Computed values

* a-Ti0.50Si0.50/Si interface model 26 with As_Si in plane 3 (site 4, 4 Si in the first shell): r2SCAN meta-GGA extra volume due to the impurity atom 4.67 Å3, residual ΔE after dopant removal 0.0010 eV, magnitude of the irreversible volume change left after dopant removal 0.37 Å3